DFT results

ScHf2Ti3N6 (C2/m) / r2SCAN / average QTAIM atomic volume of Sc: 8.4 Å^3 / average QTAIM atomic volume of Hf: 10.5 Å^3 / average QTAIM atomic volume of Ti: 8.2 Å^3 / average QTAIM atomic volume of N: 12.0 Å^3